Computed values

formula  symmetry  case  theory  remark  electron effective mass m* [m0]  measured
monoclinic ZrO2  P21/c  -  PBEsol  -  1.40  -
γ-CuBr  F-43m  +2% biaxial strain in the (111) plane  PBE  -  0.12  unstrained CuBr (F-43m): electron mass = 0.28 m_e (from emission band temperature shift, exciton-electron collision emission)
Mo2 Nb1 Re1 S8  Imm2  -  GFN1-xTB (tight binding)  doubtful  3.61  -
hafnium germanate  No. 65  -  SCAN  -  0.33  -
cubic perovskite calcium hafnium oxide  -  -  PBE  -  0.50  -
ZrSiC$_2$  No. 186  -  optB88-vdW  -  0.50  -
Zr$_2$SSe$_3$  No. 5  -  PBEsol  -  0.98  -
GeSi$_3$O$_8$  No. 12  ε_[001] = -1%, uniaxial  PBEsol  -  0.43  -
ScGaN$_2$  No. 156  -  PBEsol  -  0.21  -
InAl2Sb3  P3m1  -  r²SCAN  doubtful  0.08  -
GeSi$_{11}$  No. 8  -  PBEsol  doubtful: the gap is so narrow that the bands may be inverted  0.27  -
BST 50/50  No. 6  -  PBEsol  -  0.63  -
indium sesquioxide  No. 148  applied [0001]–[11$\bar{2}$0] shear of +5.4%  PBEsol  -  0.18  unstrained In2O3 (Ia-3): electron mass = 0.3 m_e (crystalline)
lanthanum scandium oxide  No. 167  under 3 GPa pressure  PBEsol  -  1.05  -
InAlBN$_3$  No. 156  -  WC  -  0.24  -
ScIn$_2$GaO$_6$  No. 146  (0001) biaxial strain, ε = +0.75%  PBE  -  0.27  -
berlinite aluminum orthophosphate  -  (0001) biaxial strain, ε = -1%  PBE  -  0.51  -
Ba$_2$TiPbO$_6$  No. 99  -  PBEsol  -  0.44  -
Mg$_5$S$_2$SeTe$_2$  No. 119  -  PBE  -  0.22  -
Ba$_3$Ti$_2$ZrO$_9$  No. 65  (001) biaxial strain, ε = -0.8%  PBE  -  0.67  -
Ga3AlB2N6  Amm2  at 0.5 GPa  vdW-DF-cx  -  0.32  -
SnSi5C6  C2  -  GFN1-xTB (tight binding)  doubtful  0.43  -
LaYNb$_2$O$_8$  No. 5  -  r²SCAN  doubtful  1.36  -
Cu$_2$ScGaO$_4$  No. 164  -  WC  -  0.47  -